| Crystal | Space group | Functional | Remark | Result |
|---|---|---|---|---|
| Au5Ag2Ba4 | #10 | r²SCAN | - | first-neighbor distance r(Ag–Ag) 2.68 Å; nearest-neighbour Ag–Au distance 2.75 Å; nearest-neighbour Ba–Au distance 3.31 Å |
| SrRhAgGe | P4/nmm | r²SCAN | - | main component Vzz of the EFG tensor at Sr -5.30 ×10²¹ V/m²; Sr-site field-gradient asymmetry parameter 0.00; modulus of the strontium nuclear quadrupole coupling e²Qq/h 39.1 MHz; highest NQR transition frequency for Sr 6.51 MHz; main component Vzz of the EFG tensor at Rh 3.72 ×10²¹ V/m²; Rh-site field-gradient asymmetry parameter 0.00 |
| Al15Au3Cu2Y5 | #107 | r²SCAN | - | mean Bader effective charge QB of Y 1.65 e; mean Bader effective charge QB of Cu -2.62 e; mean Bader effective charge QB of Au -3.29 e; mean Bader effective charge QB of Al 0.46 e |
| Nb2Ba4TeO12 | #160 | GW (G₀W₀@r2SCAN) | - | calculated direct gap Eg^dir 5.00 eV; renormalisation factor Z at the valence-band maximum 0.76; quasiparticle weight at the conduction band minimum 0.79; calculated band gap with SOC 4.96 eV; calculated SOC-corrected minimum direct gap 4.98 eV |
| GaIn3Zn4Ba2 | #115 | r²SCAN | - | DOS at EF 0.41 per eV per atom |
| Ga2Ta4N | #55 | r²SCAN | - | mean Bader effective charge QB of Ta 0.78 e; mean Bader effective charge QB of Ga -0.63 e; mean Bader effective charge QB of N -1.85 e |
| TiIrGe | P-6m2 | r²SCAN | - | relative change in magnetic moment per unit volumetric strain, (dM/M)/(dV/V) 1.74; bulk modulus −V(∂P/∂V) 202 GPa |
| BaCs6I8 | #148 | r2SCAN+rVV10 | - | heat of formation -1.82 eV/atom |
| Sn2Sr3O7 | #63 | r²SCAN | - | ρ 5.97 g/cm³ |
| Mg3CrH8 | P212121 | r²SCAN | - | heat of formation -0.22 eV/atom |
| ZnCo5Hf2B2 | #127 | r²SCAN | - | nearest-neighbour Co–B distance 2.08 Å; nearest-neighbour Hf–B distance 2.49 Å; nearest-neighbour Co–Zn distance 2.52 Å |
| AlMn8W3 | #156 | r²SCAN | - | main component Vzz of the EFG tensor at Al -0.86 ×10²¹ V/m²; Al-site field-gradient asymmetry parameter 0.71; modulus of the aluminum nuclear quadrupole coupling e²Qq/h 3.05 MHz; highest NQR transition frequency for Al 0.846 MHz |
| Zn4Co2Sc | #139 | r²SCAN | - | highest spin moment in any atom-centred sphere 1.73 μB |
| TiPdZnIn | F-43m | r²SCAN | - | DOS at EF 0.49 per eV per atom |
| InNaFr2Cl6 | #225 | r2SCAN+rVV10 | - | E_hull 0.0 meV/atom; ρ 4.52 g/cm³; formation enthalpy with spin-orbit coupling -2.023 eV/atom |
| C20H40CuN6O6 | P-1 | r2SCAN+rVV10 | - | μ_Cu 0.60 μB |
| Bi7In6Ba4 | #229 | r2SCAN+rVV10 | - | bulk modulus B 37 GPa |
| Au5Ni2La5 | #12 | r²SCAN | - | bare Drude plasma energy 3.06 eV; unscreened plasma energy (minimum over polarisation directions) 2.44 eV; lowest plasmon energy ħω_pl 11.55 eV; −ε1/ε2 at 633 nm 0.35; solar absorptance of an opaque sample 39 %; fraction of daylight transmitted by a 10-nm-thick film 30 % |
| FeSc3Si3 | #12 | r²SCAN | - | magnetization M 0.00 μB/atom |
| V2AgF12 | #2 | HSE06 | - | calculated VBM–CBM gap 3.02 eV |
| PtRhRuMo | #47 | r²SCAN | - | interband ε2 at 3 eV 26; interband ε2 at 5 eV 6.6 |
| Ag2PdCa8 | #12 | r²SCAN | - | Re(ε) at 633 nm -8.4; ε2 at 633 nm 6.9 |
| AlNiMg30O32 | #123 | r2SCAN+U | - | μ_Ni 0.94 μB |
| Co7Sc3B2 | #166 | r²SCAN | - | nearest-neighbour Co–B distance 2.02 Å; first-neighbor distance r(Co–Co) 2.43 Å; nearest-neighbour Sc–Co distance 2.82 Å; nearest-neighbour Sc–B distance 2.83 Å |
| Ba3ScRu2O9 | P-3m1 | r²SCAN | - | Ba 5p orbital occupancy per atom 5.9; barycentre of the filled part of the Ba 5p band referenced to the Fermi energy -11.69 eV; Sc 3d orbital occupancy per atom 1.3; barycentre of the filled part of the Sc 3d band referenced to the Fermi energy -4.01 eV; Ru 4d orbital occupancy per atom 5.8; barycentre of the filled part of the Ru 4d band referenced to the Fermi energy -4.33 eV |
| BiAgBaS3 | #11 | HSE06 | - | calculated direct gap Eg^dir 1.99 eV; calculated band gap with SOC 1.36 eV; calculated SOC-corrected minimum direct gap 1.41 eV |
| AuCu6Pd | #187 | r²SCAN | - | Re(ε) at 633 nm -12; ε2 at 633 nm 14 |
| SnTiS4 | #12 | r2SCAN+rVV10 | - | interband ε2 at 0.5 eV 0.02; interband ε2 at 0.75 eV 0.16; interband ε2 at 1 eV 1.2; interband ε2 at 1.25 eV 8.0; interband ε2 at 1.5 eV 9.0; interband ε2 at 2 eV 8.9 |
| HfCoTe2 | #64 | r2SCAN+rVV10 | - | modulus of the hafnium nuclear quadrupole coupling e²Qq/h 1953 MHz; highest NQR transition frequency for Hf 416 MHz |
| NdSrCsBr6 | #163 | HSE06 | 4f levels left out | calculated VBM–CBM gap 5.69 eV |
| CrWB2 | #38 | r²SCAN | - | W 5d orbital occupancy per atom 4.9; barycentre of the filled part of the W 5d band referenced to the Fermi energy -3.97 eV; Cr 3d orbital occupancy per atom 5.1; barycentre of the filled part of the Cr 3d band referenced to the Fermi energy -2.56 eV; B 2p orbital occupancy per atom 2.6; barycentre of the filled part of the B 2p band referenced to the Fermi energy -5.43 eV |
| SnFe6V | #123 | r²SCAN | - | μ_V -1.70 μB; μ_Sn -0.07 μB |